First-principles data

MoNb2O6 in P42/mnm by r2SCAN+rVV10 → mass density 6.00 g/cm^3, energy above the lowest-energy combination of other phases 44 meV atom⁻¹, cohesion energy 6.67 eV atom⁻¹
PbNi2Re2TeO14 in P3 by r2SCAN+U+rVV10 → mass density 6.38 g/cm^3
ScTbCaO4 in Pnma by r²SCAN → mass density 5.81 g/cm^3, energy above the lowest-energy combination of other phases 31 meV atom⁻¹
MoPtO4 in C2/c by r²SCAN → mass density 6.11 g/cm^3, energy above the lowest-energy combination of other phases 79 meV atom⁻¹, cohesion energy 5.25 eV atom⁻¹
ZnSrO2 in Pnma by r²SCAN → mass density 5.58 g/cm^3, energy above the lowest-energy combination of other phases -13 meV atom⁻¹, cohesion energy 4.54 eV atom⁻¹
Re4WC3 in P-6m2 by r²SCAN → mass density 17.81 g/cm^3, energy above the lowest-energy combination of other phases 14 meV atom⁻¹, cohesion energy 7.72 eV atom⁻¹, DOS at EF 0.21 per eV per atom
Tl2S3 in R-3m by r2SCAN+rVV10 → mass density 7.22 g/cm^3, energy above the lowest-energy combination of other phases 125 meV atom⁻¹, cohesion energy 2.93 eV atom⁻¹, DOS at EF 0.08 per eV per atom
ZrScMgN3 in C2/m by r²SCAN → mass density 4.90 g/cm^3, energy above the lowest-energy combination of other phases 6 meV atom⁻¹, cohesion energy 6.09 eV atom⁻¹
ReGaO5 in I-4 by r²SCAN → mass density 5.94 g/cm^3, energy above the lowest-energy combination of other phases 85 meV atom⁻¹, cohesion energy 5.25 eV atom⁻¹
1T-HfTe2 in P-3m1 by r2SCAN+rVV10 → mass density 7.78 g/cm^3, energy above the lowest-energy combination of other phases -125 meV atom⁻¹, cohesion energy 4.88 eV atom⁻¹, DOS at EF 0.12 per eV per atom
Hf29InN40 in C2/m by r²SCAN → mass density 10.55 g/cm^3, energy above the lowest-energy combination of other phases 33 meV atom⁻¹, cohesion energy 7.19 eV atom⁻¹, DOS at EF 0.17 per eV per atom
Al12Ir2Ni9CoLa12 in Pm by r2SCAN+rVV10 → mass density 6.54 g/cm^3, energy above the lowest-energy combination of other phases 24 meV atom⁻¹, cohesion energy 5.00 eV atom⁻¹, DOS at EF 0.41 per eV per atom
CoNi2OsRhPt4 in I4mm by r²SCAN → mass density 17.00 g/cm^3, energy above the lowest-energy combination of other phases 31 meV atom⁻¹, cohesion energy 5.67 eV atom⁻¹, DOS at EF 0.93 per eV per atom
hcp Cu, spin-unpolarized by r²SCAN → mass density 9.24 g/cm^3, cohesion energy 3.88 eV atom⁻¹, DOS at EF 0.312 per eV per atom [lab value: Cu (Fm-3m): cohesive energy = 81.2 kcal/mol (at 0 K); Cu (cubic, Fm-3m): density = 8.92 g/cm³ (293 K)]
AgCs2I3 in Pnma by r2SCAN+rVV10 → mass density 4.62 g/cm^3, energy above the lowest-energy combination of other phases -2 meV atom⁻¹, cohesion energy 2.81 eV atom⁻¹
Ti2IrTl in I4/mmm by r²SCAN → mass density 11.37 g/cm^3, energy above the lowest-energy combination of other phases 126 meV atom⁻¹, cohesion energy 5.10 eV atom⁻¹, DOS at EF 0.64 per eV per atom
CaHg2Cl6 in P42/mnm by r2SCAN+rVV10 → mass density 4.50 g/cm^3, energy above the lowest-energy combination of other phases 55 meV atom⁻¹, cohesion energy 2.73 eV atom⁻¹
Hf2Fe2Ba4O11 in P4/mmm by r²SCAN → mass density 7.18 g/cm^3, cohesion energy 6.23 eV atom⁻¹
Zn4Ca4As2Te3Se2 in P-3m1 by r2SCAN+rVV10 → mass density 4.83 g/cm^3, energy above the lowest-energy combination of other phases 105 meV atom⁻¹, cohesion energy 3.49 eV atom⁻¹
ReGa7ZnAg7Te4S12 in P1 by r²SCAN → mass density 5.34 g/cm^3, cohesion energy 3.35 eV atom⁻¹
Hf3ScCsN5 in P2/m by r2SCAN+rVV10 → mass density 9.59 g/cm^3, energy above the lowest-energy combination of other phases 27 meV atom⁻¹, cohesion energy 6.70 eV atom⁻¹, DOS at EF 0.13 per eV per atom
Ge2SiO6 in P42/mnm by r²SCAN → mass density 5.66 g/cm^3, cohesion energy 5.43 eV atom⁻¹
Ag5Cr3O12 in P-3m1 by r²SCAN → mass density 5.58 g/cm^3, energy above the lowest-energy combination of other phases 23 meV atom⁻¹, cohesion energy 4.12 eV atom⁻¹, DOS at EF 0.26 per eV per atom
Al18Zn3VTi6 in R-3 by r²SCAN → mass density 3.98 g/cm^3, cohesion energy 4.02 eV atom⁻¹, DOS at EF 0.455 per eV per atom
BeSrSi in P63/mmc by r²SCAN → mass density 3.19 g/cm^3, cohesion energy 3.75 eV atom⁻¹, DOS at EF 0.22 per eV per atom
W2HfN4 in Pnnm by r²SCAN → mass density 12.65 g/cm^3, cohesion energy 7.02 eV atom⁻¹, DOS at EF 0.02 per eV per atom
Ag2Ge13O24 in P2/m by r²SCAN → mass density 6.44 g/cm^3, energy above the lowest-energy combination of other phases 32 meV atom⁻¹, cohesion energy 4.83 eV atom⁻¹, DOS at EF 0.04 per eV per atom
Ni2Hf3Si in Cmcm by r²SCAN → mass density 11.38 g/cm^3, cohesion energy 6.12 eV atom⁻¹, DOS at EF 0.791 per eV per atom
Mn14CuSe14At in I-4 by r²SCAN → mass density 4.71 g/cm^3, energy above the lowest-energy combination of other phases 26 meV atom⁻¹
Cu4Os2Ba2P5 in I4/mmm by r²SCAN → mass density 7.39 g/cm^3, cohesion energy 4.65 eV atom⁻¹, DOS at EF 0.486 per eV per atom
Al2ScCu2KSi2O12 in P-1 by r2SCAN+U → mass density 3.40 g/cm^3, energy above the lowest-energy combination of other phases 74 meV atom⁻¹
In5Ti2 in P4/mbm by r²SCAN → mass density 7.37 g/cm^3, energy above the lowest-energy combination of other phases -101 meV atom⁻¹, cohesion energy 3.30 eV atom⁻¹, DOS at EF 0.37 per eV per atom